First-principles data

According to r²SCAN+SOC, Bi substituting for Sb in Mg3Pd4Sb [R-3m] (1 in 4) has a D(E) averaged from about 0.4 eV below to about 0.4 eV above EF of 0.296 states/eV per atom.